the Ruddlesden-Popper phase Sr$_3$Zr$_2$O$_7$ ((001) film at -2% biaxial strain, space group Cmc21, the ideal Ruddlesden-Popper cell's axes a ≤ b, single domain at 0 K and fixed strain) was studied in PBEsol (remark: not checked against measurements), where its permittivity between fields of ±1 MV/cm (normal to the film) equals 20.5, its polarization induced by 1 MV/cm (normal to the film) equals 1.73 μC/cm² and its energy density stored at 1 MV/cm (normal to the film) equals 0.87 J/cm³. The reaction Mo(CO)6 → Mo(CO)5* + CO at a full inhibitor layer of butyl(dimethylamino)dimethylsilane (bound by SiMe2(nBu)(NMe2) + H* → SiC6H15* + C2H7N; 2.1 per nm²), less one molecule per cell, on amorphous SiO$_2$ surface bearing 4.1 OH groups per nm² (1.45 nm² cell, gas at 10 Pa) was studied in transition-state theory on HSE06-D3(BJ)//r²SCAN+rVV10 (remark: not checked against measurements; one patch of a glass that a learned potential made; the slab has a lower form; with estimated vibrations), where its Arrhenius activation energy of the reaction from the adsorbed state (250 °C) equals 1.35 eV, its log10 of the rate constant of the reaction from the adsorbed state in s⁻¹ (250 °C) equals -0.7, its log10 of the reverse rate constant in s⁻¹ (250 °C) equals 7.8, its Arrhenius activation energy of desorption of the gaseous product (250 °C) equals 0.13 eV, its log10 of the rate constant of desorption of the gaseous product in s⁻¹ (250 °C) equals 12.2 and its log10 of the reaction probability per collision (250 °C) equals -12.1. Within B3LYP-D4/C-PCM with no outer waters, [PtCl3(OH)]2- (solvent: water) (square-planar coordination, spin singlet) is found to have a shortest bond length from Pt to Cl of 2.356 Å, a longest bond length from Pt to Cl of 2.373 Å and a bond length from Pt to hydroxide of 2.036 Å. Within r2SCAN, a Hf atom (bonded to 7 O at 2.05 to 2.41 Å; 5.4 Å into the orthorhombic Hf0.5Zr0.5O2 from the electrode's outer plane that the polarization points away from) in a stack of W(001)/orthorhombic Hf$_{0.5}$Zr$_{0.5}$O$_2$/W(001) stack (remark: one small model of the interface) is found to have a Bader charge of Hf (ground state) of 2.74 e. An O atom (bonded to 2 Ga and 1 Zn; 2.77 Å from the defect) at interstitial H (charge -1; as H on metal; nearest metals In at 1.7 Å, Zn at 2.8 Å, In at 3.1 Å, Ga at 3.2 Å and Ga at 3.2 Å) in a-InGaZnO (In:Ga:Zn = 3:2:1) was studied in r2SCAN (remark: not checked against measurements; a learned potential made the glass; usually not the lowest form at this charge; without the cell's charged background, about 0.2 eV higher per unit of positive charge; with the core hole its sign may differ), where its initial-state O 1s binding-energy shift (relative to its element's mean in the defect-free film) equals 0.16 eV and its initial-state O 1s binding-energy shift (relative to the same atom without the defect) equals 0.00 eV. Within PBE0-D3(BJ)//ωB97X-D3(BJ), the gas-phase ion-pair formation e⁻ + SiEtCl2 → SiEtCl⁺ + Cl⁻ + e⁻ (remark: not checked against measurements) is found to have a thermochemical threshold energy at 0 K of 8.23 eV. The F interstitial (F$_\text{i}$) in ferroelectric orthorhombic zirconium dioxide was studied in r2SCAN, where its Bader charge of the F atom (defect charge -1) equals -0.79 e. Within PBE0-D3(BJ) on r²SCAN+rVV10 geometries, one CO2 molecule in a-C:H with 36 at.% H (modeled as C$_{96}$H$_{54}$) (at one cell's lowest site, centred 2.44 Å from the nearest atom of the undisturbed glass, closest contact O to H 2.48 Å) (remark: not checked against measurements; the glass is a bond-switching model; for the intact gas, which may also react with the glass) is found to have a solution energy (from the free gas, negative if bound) of -0.37 eV. The reaction [CHO2]* + Mo(CO)6 → [CHO2]Mo(CO)5* + CO at a full inhibitor layer of HCOOH (bound by HCOOH + NH2* → CHO2* + NH3; 4.3 per nm²) on amorphous Si$_3$N$_4$ surface with 4.3 NH$_2$ nm⁻² and 4.3 NH nm⁻² (1.16 nm² cell, gas at 10 Pa) was studied in transition-state theory on optB88-vdW//r²SCAN+rVV10 (remark: not checked against measurements; an unconfirmed saddle; its edge-sharing tetrahedra may be unusually reactive; one patch of a glass that a learned potential made; the slab has a lower form; with estimated vibrations), where its Arrhenius activation energy of the reaction from the adsorbed state (250 °C) equals 1.35 eV, its log10 of the rate constant of the reaction from the adsorbed state in s⁻¹ (250 °C) equals 0.0, its log10 of the reverse rate constant in s⁻¹ (250 °C) equals 7.3 and its log10 of the reaction probability per collision (250 °C) equals -10.7. an B_Al–O_N complex at the 180° domain wall lying in the (10$\bar{1}$0) plane of wurtzite AlN (the zigzag inversion boundary IDB*, charge +1, defect at (0.333, 0.667, 0) and (-0.333, 0.333, 0) of the non-polar parent's cell, one defect per 93 Å² of wall, wall moving held flat) was studied in r²SCAN+rVV10 (remark: not checked against measurements; uncorrected for its images' field, which can attract the wall), where its highest overall climb for the wall to pass the defect (easier direction) equals 3.501 eV and its highest overall climb for the wall to pass the defect (harder direction) equals 3.616 eV. A Sn-on-P substitution (SnP) in zincblende boron phosphide [F$\bar{4}$3m] (with the pure elements as reservoirs) was studied in r²SCAN with HSE06 band edges (remark: not checked against measurements), where its formation energy with Fermi level in mid gap equals 3.75 eV and its most stable charge with Fermi level in mid gap equals -1 e. gaseous BFI (name: fluoroiodoboron) was studied in B2GP-PLYP-D3(BJ)//ωB97X-D3(BJ), where its adiabatic ionization energy equals 7.37 eV.